We ran HSE06 on aluminum on a lattice site paired with a monovacancy in diamond cubic Si (space group Fd-3m, No. 227) (charge 0, spin 1/2, about C2h symmetry, nucleus: Si with 4 Si at 2.35 to 2.36 Å, 3.96 Å from the atom with the most spin, mean of 4 alike) (remark: sensitive to the k-mesh) and found that its N↑ − N↓ in the atom's Voronoi cell is 0.020 electrons, its s contribution to the site's PAW-sphere spin magnetisation is 0.001 electrons and its p-orbital spin population in the atom's PAW sphere is 0.009 electrons.
When a vacant oxygen site in monoclinic HfO2 (charge -2, spin 1, on the O site with 4 Hf at a mean 2.20 Å, about C1 symmetry, nucleus: Hf with 6 O at 2.05 to 2.29 Å, 3.3 Å from the atom with the most spin) is calculated with HSE06 (remark: the ground state is unsure), the N↑ − N↓ in the atom's Voronoi cell is 0.292 electrons, the s contribution to the site's PAW-sphere spin magnetisation is 0.001 electrons, the p-orbital spin population in the atom's PAW sphere is 0.004 electrons and the d-projected spin magnetization within the atom's PAW sphere is 0.204 electrons.
When C on Si's site next to a vacancy of Si in 4H-SiC (space group P63mc) (4H polytype, charge -1, spin 3/2, on the hexagonal site of Si and the quasi-cubic site of Si, about Cs symmetry, nucleus: C with 1 C at 1.57 Å and 2 Si at 1.88 to 1.89 Å, with the most spin) is calculated with r²SCAN on HSE06 geometries, the N↑ − N↓ in the atom's Voronoi cell is 0.717 electrons.
We ran PBEsol on HSE06 geometries on a platinum substitutional on silicon in alpha-quartz SiO2 (space group P3221, No. 154) (charge +1, spin 1/2, about C2 symmetry, nucleus: Si with 4 O at 1.59 to 1.68 Å, 3.15 Å from the atom with the most spin, mean of 2 alike) (remark: the ground state is unsure) and found that its N↑ − N↓ in the atom's Voronoi cell is 0.001 electrons.